Formula, Space group, System, Theory, Remark, "E_em (radiative h⁺ capture, initial charge 0) [eV]"
ordered Mg0.75Cd0.25Te, P-43m, "Si_{i} center, an ordered alloy", r²SCAN+rVV10 with HSE06 band edges, a lower state may be missing; such peaks were too low in GaN, 1.05
ordered Ga0.25Al0.75P, P-43m, "I_{P} center, an ordered alloy", r²SCAN with HSE06 band edges, such peaks were too low in GaN, 1.44